Calculated properties

At the LDA level, magnesium and tantalum co-doped ZrO2, monoclinic P21/c polymorph, 3.12% and 6.25% of cation sites respectively (unstressed, disorder represented by a single Zr29Ta2MgO64 quasirandom cell) (remark: not checked against measurements) shows a shortest cell edge in the pseudocubic setting of 5.068 Å, an intermediate axis length of the pseudocubic unit cell of 5.166 Å and a longest pseudocubic lattice constant of 5.229 Å.
At the LAK ΔSCF on r2SCAN geometries level, an N atom (bonded to 3 Ti at 2.10 to 2.15 Å and 2 Zr at 2.15 to 2.19 Å; 3.6 Å from the defect's centre; 1.3 Å outside the electrode's outer plane that the polarization points towards) at Al on Ti's site (in the electrode's outer plane that the polarization points towards) in a stack of TiN(111)/orthorhombic Hf0.5Zr0.5O2/TiN(111) stack (remark: atoms' shifts narrowly missed their lab check; one small model of the interface; includes a wider rearrangement of the stack; atoms move off their sites; the stack's own moments are left out) shows a N 1s core-level shift relative to the same atom in the defect-free structure of -0.38 eV.
At the RPBE//rev-vdW-DF2 level, the reaction Ru(C2H5)Cp(CO)2* + H* → Ru(C2H5)(CO)2* + CpH* on Ru(0001) precovered with 10.1 H per nm² (1.59 nm² surface supercell) (remark: the layer rearranges into a higher form than its reference, and a lower one may exist; the search may have missed a lower arrangement of the layer; a lower path, on which other bonds change too, may exist; only an estimate, as no saddle converged; the clean surface's cell may differ in width; the clean surface's value is doubtful) shows a difference in gas-referenced transition-state energy between the covered and clean surfaces (covered − clean) of 0.69 eV.
At the r²SCAN level, the Mo(110)/BCC Ta(110) coincidence interface doped with Re (substituting on the most open Mo site, one solute atom per 0.63 nm², matched at 9:8 surface cells, rotated by 19.5°, Ta strained by 1.1% and 1.1%) (remark: not checked against measurements; an idealized interface, with no sites tried inside the Ta; an atom of the conductor has entered the other material) shows an impurity segregation energy with respect to the substitutional position in bulk Mo (negative = attractive) of -0.53 eV.
According to LAK on r2SCAN geometries, crystalline germanium (Fd-3m) with 6.8×10²⁰ cm⁻³ of tellurium impurities occupying 1.56% of the lattice sites (periodically doped with neutral impurities, r2SCAN cell parameters from before doping, excluding SOC, CB edge read at the L point) (remark: the same calculation in HSE06 missed its lab check; the sampled k-points may miss some valleys) has an increase in the optical gap ΔEg,opt (undoped host, equal electron density in jellium) of 0.472 eV, an electron optical mass in the jellium-doped pure host at equal carrier density of 0.214 m₀ and an unscreened plasma energy Ep of the undoped host with an equal conduction-electron density on a uniform positive background of 2.97 eV.
At the HSE06 on r2SCAN geometries level, an O atom (bonded to 1 In and 3 Zn at 1.97 to 2.13 Å) in amorphous In-Zn-O with In:Zn = 1:5 (quenched structure 1, no defects) (remark: such values missed their lab check; a learned potential made the glass) shows a C_Q (e²qQ/h) of ¹⁷O of -2.53 MHz.
At the r²SCAN level, a Ga atom (bonded to 5 O; 2.78 Å from the defect) at an O vacancy holding two H (charge 0; as two H on metals; the missing O was bonded to 3 Ga; nearest metals Ga at 1.8 Å, Ga at 2.0 Å, Ga at 2.4 Å, Ga at 2.8 Å and Zn at 3.2 Å) in amorphous In-Ga-Zn oxide (In:Ga:Zn = 1:4:1) (remark: such values missed their lab check; a learned potential made the glass; the sign means little, as η is near 1) shows a quadrupole interaction constant C_Q of the ⁷¹Ga nucleus of 9.3 MHz and an asymmetry parameter η of the electric field gradient tensor of 0.96.
According to DLPNO-CCSD(T)/CBS//B3LYP-D4 plus ωB97M-V/SMD solvation, aqueous acid attack by H3O⁺ on cluster-modeled SiO2 (Si(OH)3-OSiH3) with hydrolytic Si-O bond rupture (1 further explicit water, etchant at 1 mol/L, associative path) (remark: this method missed its lab check; with so few waters the separated reactants lie too high, so the etchant seems too reactive) has a ΔG‡ at 25 °C (maximum rise in G from the reactants or any prior minimum) of 79.4 kJ mol⁻¹ and a log10 of the per-bond transition state theory rate in s⁻¹ at 25 °C in 1 M etchant of -1.1.
According to r2SCAN with HSE06 band edges, B on N's site in wurtzite InN (P63mc) (with the pure elements as reservoirs) (remark: an unsure finite-size correction; not checked against measurements) has a formation energy with the Fermi level at midgap of 1.20 eV and an energetically most favorable charge state, Fermi level halfway between VBM and CBM of 2 e.
At the HSE06 level, interstitial O near the interface of amorphous Al2O3 on amorphous InGaZnO4 (3.9 Å into the amorphous InGaZnO4 from interface 1, bonded to 1 Ga + 2 O at charge +2, bonded to 1 Ga + 2 In at charge -2) (remark: one site in one model; a metastable level; the glass itself may hold the carrier; this method missed its lab check; includes rebonding) shows a mass-weighted displacement ΔQ between charge states 0 and -1 of 8.5 amu^½ Å.
At the harmonic transition-state theory on rev-vdW-DF2 level, *Ti(NH2)F4 → *Ti(NH)F4 + *H on the N/Ti-terminated TiN(100) facet (remark: this method missed its lab check on barriers) shows a log10 of the rate constant of the forward reaction in s⁻¹ at 200 °C of 0.5, a log10 of the rate constant of the forward reaction in s⁻¹ at 300 °C of 2.7, a log10 of the rate constant of the forward reaction in s⁻¹ at 400 °C of 4.2 and a log10 of the backward rate constant in site⁻¹ s⁻¹ at 300 °C and unit coverages of 8.4.
According to HSE06 (relaxed in HSE06), fluorine incorporated in place of oxygen in an amorphous oxide of In, Ga and Zn in the atomic ratio 1:2:1 (averaged over sites, Fermi level at EC, chemical potentials from ½F2 and ½O2) (remark: a learned potential made the glass; not checked against measurements; some of its traps are shallow in r2SCAN, and may ionise in a larger cell) has a defect formation energy E^f[X^q] for q = -1 of 0.26 eV.